Within r²SCAN, a NaCa2Mg8Rh4(112) slab [I4/mmm] is found to have a surface energy σ of 0.95 J m⁻².

a Ca2PbZrO6(100) slab [P2_1/c] was studied in r²SCAN, where its surface energy σ equals 1.09 J m⁻².

Within r²SCAN, a Ti2TcFe(112) slab [P4/mmm] is found to have a surface energy σ of 2.66 J m⁻².

The (01-14) surface of Co3Ir2Ga4Al2 [P-3m1] (no spin) was studied in GGA-PBEsol, where its surface energy σ equals 1.69 J m⁻².

a CsDyS2(0001) slab [P6_3/mmc] was studied in r2SCAN+rVV10, where its surface energy σ equals 0.56 J m⁻².

a Li3Ti7Ir7Cu3Ga3Sb4(10-10) slab [R3] was studied in r²SCAN (remark: may be polar), where its surface energy σ equals 1.66 J m⁻².

a LiMgGaP2(010) slab [Fdd2] was studied in r²SCAN, where its surface energy σ equals 0.73 J m⁻².

Within r²SCAN, a ThCo2Be3Al6(20-21) slab [P6/mmm] (NM calculation) is found to have a surface energy σ of 1.66 J m⁻².

a LuIr2Ge2(001) slab [P4/nmm] was studied in r²SCAN, where its surface energy σ equals 1.56 J m⁻².

a BiInF6(01-12) slab [R-3] was studied in r2SCAN+rVV10, where its surface energy σ equals 0.33 J m⁻².

Within r²SCAN, the (10-12) surface of WN2 [P6422] (remark: may be polar) is found to have a surface energy σ of 1.45 J m⁻².

Within r²SCAN, the (11-20) surface of Zn2Ga2O5 [P63/mmc] is found to have a surface energy σ of 1.05 J m⁻².

Within r²SCAN, a Ba9Pd6O2(11-20) slab [P-62m] is found to have a surface energy σ of 0.39 J m⁻².

Within r²SCAN, an YAgSn2(100) slab [P4/mmm] is found to have a surface energy σ of 0.75 J m⁻².

Within r²SCAN, the (21-2) surface of BeZn2Si3As6 [C2] is found to have a surface energy σ of 0.88 J m⁻².

a CaYHf2N4(01-18) slab [R-3m] was studied in r²SCAN, where its surface energy σ equals 1.28 J m⁻².

a ZrMnAl(121) slab [Imma] was studied in r²SCAN, where its surface energy σ equals 1.83 J m⁻².

Within r²SCAN, the (20-21) surface of MoNiP [P-62m] (no spin) is found to have a surface energy σ of 2.12 J m⁻².

Within r²SCAN, the (013) surface of VCoP [Pnma] is found to have a surface energy σ of 2.43 J m⁻².

Within r²SCAN, a TaNiB(170) slab [Cmcm] (NM calculation) is found to have a surface energy σ of 3.25 J m⁻².

a Sc2InSe(10-11) slab [P6_3/mmc] was studied in r²SCAN, where its surface energy σ equals 0.85 J m⁻².

The (20-21) surface of BaGe3 [P63/mmc] was studied in r2SCAN+rVV10, where its surface energy σ equals 0.64 J m⁻².

Within r²SCAN, a HfPd7(331) slab [Fm-3m] is found to have a surface energy σ of 1.80 J m⁻².

The (101) surface of Li2HoYTe4 [P2/m] was studied in r2SCAN+rVV10 (remark: may be polar), where its surface energy σ equals 0.57 J m⁻².

Within r²SCAN, the (211) surface of MgAu2 [I4/mmm] is found to have a surface energy σ of 0.96 J m⁻².

a Ca12Mg6Sb4As2S9(102) slab [C2/m] was studied in r2SCAN+rVV10, where its surface energy σ equals 0.69 J m⁻².

Within r²SCAN, a MgSnP2(110) slab [I-42d] is found to have a surface energy σ of 0.80 J m⁻².

a CsBaTi5NbBi4Sb4(001) slab [Fmm2] was studied in r2SCAN+rVV10, where its surface energy σ equals 0.19 J m⁻².

The (01-12) surface of ScW2Mo [P3m1] was studied in r²SCAN, where its surface energy σ equals 2.72 J m⁻².

The (01-11) surface of Si5C5H2 [P3m1] was studied in r2SCAN+rVV10 (remark: may be polar), where its surface energy σ equals 3.12 J m⁻².

Within r2SCAN+U+rVV10, a KMoReO7(110) slab [Cmc2_1] is found to have a surface energy σ of 0.46 J m⁻².

Within r2SCAN+rVV10, an ordered In0.5Ga0.5S(100) slab [Cmc2_1] is found to have a surface energy σ of 0.89 J m⁻².